DFT results

PET-OMAD-S (machine-learned potential) predicts that CuGaZn (Pmmm) has an incompressibility of 89 GPa.